compound & symmetry & method & result \\
\hline
Y2ScIr2 & C2/m & r2SCAN meta-GGA & elastic constant (C11) 117 GPa; elastic constant (C12) 95.0 GPa; elastic constant (C13) 86.6 GPa; elastic constant (C22) 142 GPa; elastic constant (C23) 96.4 GPa; elastic constant (C33) 151 GPa \\
Sc5As4Te & Immm, No. 71 & r2SCAN meta-GGA & elastic constant (C44) 45.4 GPa; elastic constant (C55) 81.7 GPa; elastic constant (C66) 47.0 GPa \\
C12H24Br2CaN6O7 & C2 & r²SCAN+rVV10 & elastic constant (C44) 6.6 GPa; elastic constant (C55) 7.4 GPa; elastic constant (C66) 8.4 GPa; elastic constant (C15) -5.7 GPa; elastic constant (C25) -1.0 GPa; elastic constant (C35) -3.3 GPa \\
K2Na2Eu4Ta2O13 & C2/c, No. 15 & r2SCAN meta-GGA & elastic constant (C46) 3.0 GPa \\
AuRh2Se4 & Fd-3m, No. 227 & r2SCAN meta-GGA & elastic constant (C11) 131 GPa; elastic constant (C12) 88.3 GPa; elastic constant (C44) 20.0 GPa \\
BaAg2SnSe4 & I222 & r²SCAN+rVV10 & elastic constant (C11) 86.8 GPa; elastic constant (C12) 38.6 GPa; elastic constant (C13) 27.3 GPa; elastic constant (C22) 47.0 GPa; elastic constant (C23) 22.8 GPa; elastic constant (C33) 46.2 GPa \\
SnSbSe4 & C2/m, No. 12 & r²SCAN+rVV10 & elastic constant (C44) 32.1 GPa; elastic constant (C55) 15.6 GPa; elastic constant (C66) 11.0 GPa; elastic constant (C15) -1.1 GPa; elastic constant (C25) 1.2 GPa; elastic constant (C35) -14.6 GPa \\
PdGaRhO6 & P4_2nm, No. 102 & r2SCAN meta-GGA & elastic constant (C11) 267 GPa; elastic constant (C12) 218 GPa; elastic constant (C13) 161 GPa; elastic constant (C33) 490 GPa; elastic constant (C44) 109 GPa; elastic constant (C66) 201 GPa \\